1. bare Mo(110) slab, surface Mo atom (bonded to 10 Mo, and to W and Cl of the adsorbate; level with the adsorbate-free surface's top heavy atom; one of 2 alike) beside the adsorbed product of the step WCl5 → WCl4* + Cl*, coverage 0.89 per nm²: r2SCAN+rVV10 (remark: the product may have lower forms) smallest bond length d(Mo–Mo) 2.67 angstrom, max. Mo-Mo bond distance 3.17 angstrom, Mo–W bond length to the adsorbate 2.49 angstrom, Mo–Cl bond length to the adsorbate 2.53 angstrom